We ran r²SCAN+U on RbCeMgCl₆ in P-31c and found that its net magnetic moment is 0.1 μB per atom.

We ran r²SCAN+U on RbLaMnWO₆ in P2₁ and found that its net magnetic moment is 0.0 μB per atom.

We ran r2SCAN meta-GGA on HfNi₂P₂ in P-3m1 and found that its net magnetic moment is 0.0 μB per atom.

We ran r2SCAN meta-GGA on Pd12CuAu3 in P4/mmm and found that its net magnetic moment is 0.1 μB per atom.

When Ba4Zn3Si in Pmm2 is calculated with r2SCAN meta-GGA, the net magnetic moment is 0.1 μB per atom.

We ran r2SCAN meta-GGA on Sr₃Co₄Si₄ in I-43m and found that its net magnetic moment is 0.0 μB per atom.

We ran r2SCAN meta-GGA on Ti₂CrIr in P4/mmm and found that its net magnetic moment is 0.2 μB per atom.

When Cs₃SrCr₂Cl₉ in C2 is calculated with r²SCAN+U+rVV10, the net magnetic moment is 0.5 μB per atom.

We ran r2SCAN meta-GGA on CdNp₄O₁₂ in P-1 and found that its net magnetic moment is 0.2 μB per atom.

We ran r2SCAN meta-GGA on AgCuScF₆ in C2/c and found that its net magnetic moment is 0.0 μB per atom.

We ran r2SCAN meta-GGA on VFeNiAl in F-43m and found that its net magnetic moment is 0.5 μB per atom.

We ran r2SCAN meta-GGA on CrFe₃Ir₄ in I4/mmm and found that its net magnetic moment is 0.1 μB per atom.

When Li₆VCl₈ in Fm-3m is calculated with r²SCAN+U, the net magnetic moment is 0.0 μB per atom.

When NaV₂Cl₆ in C2/m is calculated with r²SCAN+U, the net magnetic moment is 0.6 μB per atom.

When Rb₃Mn₂I₂Cl₅ in I4/mmm is calculated with r²SCAN+U+rVV10, the net magnetic moment is 0.0 μB per atom.

We ran r²SCAN+U on LiNpO₂(AsO₄) in P-1 and found that its net magnetic moment is 0.1 μB per atom.

When Cr2N in P-31m is calculated with r2SCAN meta-GGA, the net magnetic moment is 0.0 μB per atom.

When RaAm(CO3)2F in R-3m is calculated with r2SCAN meta-GGA, the net magnetic moment is 0.5 μB per atom.

We ran r2SCAN meta-GGA on Co₂Zn in I4/mmm and found that its net magnetic moment is 1.2 μB per atom.

We ran r2SCAN meta-GGA on Co₂TaAl in Fm-3m and found that its net magnetic moment is 0.5 μB per atom. Measurements on it find a saturation moment per atom of 0.375 μB (L2_1).

When CuZnPdO4 in Imma is calculated with r2SCAN meta-GGA, the net magnetic moment is 0.0 μB per atom.

We ran r²SCAN+rVV10 on CsCuUSe₃ in Cmcm and found that its net magnetic moment is 0.3 μB per atom.

We ran r2SCAN meta-GGA on Eu2Si in Pnma and found that its net magnetic moment is 4.7 μB per atom.

We ran r2SCAN meta-GGA on Cr₂Fe₃Ge₂ in R3m and found that its net magnetic moment is 1.1 μB per atom.